Calculated properties

compound	space group	system	theory	remark	result
a shorted capacitor of tetragonal (P4mm) KNbO3 (001) between SrO-ended SrIrO3(001) electrodes	-	17 cation planes thick, ending in NbO2, cubic perovskite SrIrO3 strained to fit the film, abrupt single-domain model	r2SCAN+rVV10	not checked against measurements; sensitive to the k-mesh; carriers spilled into the film in r2SCAN+rVV10, so barriers and fields reflect a pinned band edge, not the interface	dielectric displacement at the film centre 26.6 μC/cm2
Si(100)-(2×1), with one I on each dimer atom	-	etch step (*Si)2(*SiI)SiI + HI(g) → (*Si)2SiI2 + *SiHI (HI breaking the Si-Si dimer bond), 1.18 nm² cell	rev-vdW-DF2//r2SCAN+rVV10	r2SCAN+rVV10 missed its lab check on barriers; a lower path may exist; includes the strain of a crowded layer	energy barrier from the adsorbed state 2.15 eV; transition state energy with respect to the separated reactants 1.94 eV; reverse barrier from an intermediate 1.02 eV; max_(i<j) (E_j − E_i) along the reaction path 2.15 eV
the reaction SiHF2* → SiHF* + F* on W(110)	-	-	RPBE//rev-vdW-DF2	-	activation energy from the adsorbed reactant 0.30 eV
Ni(EtCp)2 adsorbed on α-cristobalite SiO2(101) with 4.9 single silanols per nm²	-	not dissociated, surface concentration 0.61E14 cm-2	ωB97M-V//r2SCAN+rVV10	the same calculation in r2SCAN+rVV10 missed its lab check	adsorption energy (negative if bound) -0.96 eV
amorphous In-Ga-Zn oxide (In:Ga:Zn = 2:1:3)	-	Zn atom (bonded to 4 O; 3.77 Å from the defect) at an O vacancy (charge 0; the missing O was bonded to 2 In, 1 Ga and 1 Zn; nearest metals In at 1.9 Å, In at 2.2 Å, Ga at 2.4 Å, Zn at 3.0 Å and Zn at 3.4 Å)	HSE06 on r2SCAN geometries	such values missed their lab check; a learned potential made the glass; includes a lasting rearrangement of the glass	C_Q(⁶⁷Zn) -34.3 MHz
an isolated pair of neutral Mg and Cu atoms	-	lowest electronic state found, head-on collision, by centre-of-mass energy	scalar-relativistic PBE0	not checked against measurements	distance of closest approach at 1 eV 1.818 Å; distance of closest approach at 3 eV 1.646 Å; distance of closest approach at 10 eV 1.381 Å; distance of closest approach at 30 eV 1.125 Å; distance of closest approach at 100 eV 0.875 Å; distance of closest approach at 300 eV 0.655 Å
BaRh2Si2	P21/c	r2SCAN structure, axes b < c < a	HSE06 + Boltzmann transport with a constant relaxation time	the same calculation in r2SCAN missed its lab check on Hall coefficients for a constant mean free path; the mean Hall coefficient's sign depends on the scattering that is assumed; so anisotropic that a polycrystal's value can lie far from the mean	295 K ordinary Hall coeff. (low field, avg. over directions, − for electrons, + for holes) -0.144 ×10⁻¹⁰ m³/C
wurtzite GaN alloyed with Sc at 33.3% of cation sites, where Sc-containing and Sc-free basal cation planes alternate	-	Ga32Sc16N48 cell at its equilibrium lattice parameters	r2SCAN+rVV10	this method missed its lab check	ε_∞ perpendicular to c 5.88; high-frequency relative permittivity ε_∞ along c 5.84